Computed values

One impact of a neutral 15 eV Ar atom on bare TiN(100) surface (θi = 0°, aim point 0.1 Å off the centre of the largest gap between the top atoms, impact parameters 1.40 Å and 1.58 Å to two N atoms at the top, T = 0 K, at the instant of maximum force on the projectile) was studied in r2SCAN molecular dynamics (remark: one trajectory, not a mean), where its force felt by the impacting particle equals 17.7 eV/Å, its distance r from the incident particle to the nearest Ti atom equals 1.95 Å, its projectile position along the inward surface normal, with the highest host atom as zero equals -1.02 Å and its projectile KE equals 3.00 eV. One impact of a neutral 5 eV H atom on F- and NH-containing amorphous Si₃N₄ after atomic rearrangement (straight down the normal, aimed 1.77 Å off the H atom sitting 0.7 Å above the top and 1.30 Å off the N atom at the top, slab at 0 K, at the point of strongest force on the projectile) was studied in r2SCAN molecular dynamics (remark: one trajectory, not a mean; a learned potential made the glass), where its force felt by the impacting particle equals 9.0 eV/Å, its distance r from the incident particle to the nearest Si atom equals 1.27 Å, its projectile position along the inward surface normal, with the highest host atom as zero equals 0.37 Å and its projectile KE equals 1.51 eV. Within r2SCAN molecular dynamics, one impact of a neutral 25 eV Ar atom on hydroxylated monoclinic HfO2(-111), with 2.3 terminal OH and 2.3 bridging OH per nm², after adding 6.1 HF per nm² (0° incidence, aim 0.1 Å from the highest Hf atom, line of flight 1.56 Å from H at +0.9 Å and 1.62 Å from H at +0.8 Å relative to the top, T_slab = 0 K, at the peak of the force on the projectile) (remark: one trajectory, not a mean) is found to have a force felt by the impacting particle of 26.7 eV/Å, a distance r from the incident particle to the nearest F atom of 1.59 Å and a projectile position along the inward surface normal, with the highest host atom as zero of -1.19 Å. One impact of a neutral 25 eV Kr atom on amorphous SiO₂ with 1.4 free OH groups per nm² (normal incidence, impact line 0.34 Å from an O atom 0.6 Å below the top and 1.46 Å from a Si atom 1.2 Å below the top, slab at 0 K, at peak force on the projectile) was studied in r2SCAN molecular dynamics (remark: one trajectory, not a mean; a learned potential made the glass), where its force felt by the impacting particle equals 16.3 eV/Å, its distance r from the incident particle to the nearest O atom equals 1.90 Å and its projectile position along the inward surface normal, with the highest host atom as zero equals -0.85 Å. One impact of a neutral 25 eV C atom on bare silicon (100) with p(2×2) dimer buckling (at normal incidence, aiming point 0.1 Å from the highest Si atom, line of incidence 0.10 Å from surface Si and 1.82 Å from Si at a depth of 1.4 Å, substrate at 0 K, when the force on the projectile peaks) was studied in r2SCAN molecular dynamics (remark: one trajectory, not a mean), where its force felt by the impacting particle equals 96.7 eV/Å, its distance r from the incident particle to the nearest Si atom equals 1.09 Å, its projectile position along the inward surface normal, with the highest host atom as zero equals -1.03 Å and its projectile KE equals 3.66 eV. Within r2SCAN molecular dynamics, one impact of a neutral 25 eV Ar atom on bare Cu(100) surface (at normal incidence, aiming point 0.1 Å from the highest Cu atom, line of incidence 0.10 Å from surface Cu and 1.69 Å from Cu at a depth of 1.8 Å, substrate at 0 K, when the force on the projectile peaks) (remark: one trajectory, not a mean) is found to have a force felt by the impacting particle of 69.1 eV/Å, a distance r from the incident particle to the nearest Cu atom of 1.38 Å, a projectile position along the inward surface normal, with the highest host atom as zero of -1.29 Å and a projectile KE of 5.29 eV. Within r2SCAN molecular dynamics, one impact of a neutral 15 eV Ar atom on clean Si₀.₅Ge₀.₅(100) with the p(2×2) buckled-dimer reconstruction (incident along the normal, aimed at a point 0.1 Å from the highest Si atom, on a line that passes 0.10 Å from Si 0.9 Å below the top and 1.97 Å from Ge 3.1 Å below the top, slab at 0 K, at the moment of the greatest force on the projectile) (remark: one trajectory, not a mean) is found to have a force felt by the impacting particle of 24.8 eV/Å, a distance r from the incident particle to the nearest Si atom of 1.64 Å, a projectile position along the inward surface normal, with the highest host atom as zero of -0.49 Å and a projectile KE of 3.90 eV.